First-principles data

At the HSE06+D3(BJ)//r2SCAN+rVV10 level, an isolated Mg adatom on Cl-terminated Si(100)-(2×1) (one Cl per dimer atom) (remark: the same calculation in r2SCAN+rVV10 missed its lab check on metal adatoms; the adatom is metastable, as it's lower once it enters or rearranges the surface; may depend on the cell and k-mesh) shows a ΔE_ads from the free atom (negative = exothermic) of -1.134 eV.